DFT results

We ran DFT (r2SCAN) on ScHfNi in Pnma (remark: metallic, and in good metals electrons carry most of the heat) and found that its bulk over shear modulus is 2.55, its longitudinal sound speed is 4.42 km/s, its transverse sound speed is 2.24 km/s, its mean sound speed is 2.52 km/s, its Debye temperature is 283 K and its minimum lattice thermal conductivity is 0.71 W/(m K).
We ran r²SCAN shifted to the HSE06 gap on fergusonite lanthanum niobate and found that its refractive index at long wavelengths is 2.08, its electronic permittivity is 4.32, its refractive index at 589 nm is 2.12, its birefringence at long wavelengths is 0.081, its birefringence at 589 nm is 0.090 and its Abbe number is 36. When LaNbO4 (C2/c) is measured, the refractive index is 2.105 (at 589 nm, middle principal value).
We ran DFT (r2SCAN) on Cu6Au12Ge in R-3 and found that its formation energy is 0.0 eV/atom.
We ran DFT (r2SCAN) on C14 Laves phase DyRe2 and found that its interband ε2 (3 eV) is 18 and its interband ε2 (5 eV) is 11.